Simulation summary

When CuMg2O3 (Immm) is calculated with r2SCAN+U, the net magnetization is 0.00 μ_B/atom.
We ran r2SCAN meta-GGA on Ta2MoN (Pmn21, #31) and found that its net magnetization is 0.00 μ_B/atom.